Calculated properties

The initial uptake of bis(ethylcyclopentadienyl)ruthenium with no inhibitor on bare NiAl(110) versus methylated amorphous SiO2 (a model of SiOCH), with 2.8 Si-CH3 and 1.4 OH per nm² (precursor at 10 Pa) was studied in transition-state theory on r²SCAN+rVV10 (no better than guessing on published processes) (remark: this method missed its lab check on sticking probabilities; first steps on ideal surfaces, not a film's selectivity; one patch of a glass that a learned potential made; the limits are for a further step that takes 1 s or no time; the slab may have a lower form; this approach missed its lab check on selectivity; uptake on NiAl(110) may be too high; uptake on SiOCH may be too high), where its lower limit of log10 of the uptake rate on NiAl(110) over that on SiOCH (150 °C) equals 17.2 and its upper limit of log10 of the uptake rate on NiAl(110) over that on SiOCH (150 °C) equals 21.2.